Simulation summary

When the ligand transfer F* + SiBr(CH3)3 → Br* + SiF(CH3)3, which hands Br to a top Si atom (originally bonded to 3 O and 1 F) on α-cristobalite SiO2(101), θ(F) = 4.9 nm⁻² (surface area of 1.63 nm² per cell) is calculated with r2SCAN+rVV10 (remark: this method missed its lab check on barriers), the activation barrier relative to the adsorbed state is 1.91 eV, the transition-state energy relative to the separated reactants is 1.47 eV, the ETS − E_products(ads) is 1.63 eV and the overall barrier including desorption (largest rise from any state to a later one) is 1.91 eV. When the reaction H2* → 2 H* on Al-terminated Al3Ti(110) precovered with 8.6 I per nm² (in-plane cell area 1.4 nm²) is calculated with RPBE//rev-vdW-DF2 (remark: the layer has a lower arrangement that the search missed; the surface itself rearranges; counts from the reactant's rearranged layer; the top may be too high, as its layer is in a higher form than the reactant's; the search may have missed a lower arrangement of the layer; may include a further rebuilding of the surface; a lower path may have been missed; DFT didn't follow the whole path), the transition-state level on the energy profile, with the gas-phase reactant as zero is 1.68 eV. We ran HSE06-D3(BJ)//r2SCAN+rVV10 with a ωB97M-V cluster correction on the reaction O-H* + TiCl4 → O-TiCl3* + HCl (first ligand exchange) on 4H-SiC(0001) passivated by one OH per top Si atom (in-plane supercell area of 0.98 nm²) (remark: r2SCAN+rVV10 missed its lab check on barriers; a higher saddle may lie on the way; on the hexagonally stacked one of this polytype's two terraces) and found that its energy barrier relative to the adsorbed reactants is 0.81 eV, its transition-state energy relative to the separated reactants is 0.31 eV, its transition-state energy relative to the adsorbed products is 1.18 eV and its overall energy barrier including desorption (largest rise from any state to a subsequent one) is 0.81 eV. When the reactant complex of the gas-phase oxidative addition Rh(hfac)(CO) + HI → RhH(hfac)I(CO) (singlet; hfac: hexafluoroacetylacetonate) is calculated with PBE0-D3(BJ)//ωB97X-D3(BJ) (remark: not checked against measurements), the H(298 K) − ΣH(free reactants, 298 K) is -106.7 kJ mol⁻¹.